Task: estimate the ωB97M-V//r2SCAN+rVV10 result for the ligand transfer F* + BCl3 → Cl* + BFCl2, which hands Cl to a top Mg atom (originally bonded to 5 F) on MgF2(110) (1.58 nm² supercell) (remark: not checked against measurements).
Answer: energy of the most strongly bound state found (relative to the separated reactants) -1.25 eV

Task: estimate the ωB97M-V//r2SCAN+rVV10 result for the ligand transfer F* + Sn(acac)2 → acac* + SnF(acac), which hands acac to a top Hf atom (originally bonded to 5 F and 1 O) on amorphous HfO2 with 6.7 F per nm² (1.19 nm² cell) (remark: not checked against measurements; one patch of a glass that a learned potential made; the surface is metastable, as it has a lower form).
Answer: energy of the most strongly bound state found (relative to the separated reactants) -2.70 eV and reaction energy (from the most strongly bound state found to the separated products) 1.99 eV

Q: What does r2SCAN+rVV10 give for the ligand transfer F* + AlCl(CH3)2 → CH3* + AlFCl(CH3), which hands CH3 to a top In atom (originally bonded to 6 F) on InF3(01-12) (1.17 nm² supercell) (remark: not checked against measurements)?
A: The energy of the most strongly bound state found (relative to the separated reactants) is -3.14 eV and the reaction energy (from the most strongly bound state found to the separated products) is 2.82 eV.

Q: What does HSE06-D3(BJ)//r2SCAN+rVV10 give for the ligand transfer F* + Sn(acac)2 → acac* + SnF(acac), which hands acac to a top Hf atom (originally bonded to 6 F) on HfF4(100) (1.52 nm² supercell) (remark: not checked against measurements)?
A: The energy of the most strongly bound state found (relative to the separated reactants) is -3.02 eV and the reaction energy (from the most strongly bound state found to the separated products) is 1.64 eV.

Task: estimate the rev-vdW-DF2//r2SCAN+rVV10 result for the ligand transfer F* + Al(NMe2)3 → NMe2* + AlF(NMe2)2, which hands NMe2 to the added Al atom (originally bonded to 5 F) on (01-12) face of α-AlF3 after addition of one AlF3 formula unit (1.92 nm² supercell) (remark: not checked against measurements).
Answer: energy of the most strongly bound state found (relative to the separated reactants) -2.65 eV

Task: estimate the rev-vdW-DF2//r2SCAN+rVV10 result for the ligand transfer F* + SiCl(CH3)3 → Cl* + SiF(CH3)3, which hands Cl to a top Al atom (originally bonded to 2 O and 2 F) on fluorinated α-Al2O3(0001), with 10.2 F per nm² (1.37 nm² cell) (remark: not checked against measurements; the starting site has a lower form).
Answer: energy of the most strongly bound state found (relative to the separated reactants) -1.16 eV and reaction energy (from the most strongly bound state found to the separated products) 1.00 eV

Task: estimate the r2SCAN+rVV10 result for the ligand transfer F* + TiCl4 → Cl* + TiFCl3, which hands Cl to a top Y atom (originally bonded to 8 F) on YF3(010) (1.66 nm² cell) (remark: not checked against measurements).
Answer: energy of the most strongly bound state found (relative to the separated reactants) -1.34 eV and reaction energy (from the most strongly bound state found to the separated products) 1.25 eV

Q: What does rev-vdW-DF2//r2SCAN+rVV10 give for the ligand transfer F* + TiCl4 → Cl* + TiFCl3, which hands Cl to a top Ga atom (originally bonded to 3 F and 2 O; already with 2 Cl in place of as many F) on fluorinated β-Ga2O3(010) with 11.6 F/nm² (1.37 nm² supercell) (remark: not checked against measurements; the surface is metastable, as it has a lower form)?
A: The energy of the most strongly bound state found (relative to the separated reactants) is -1.50 eV.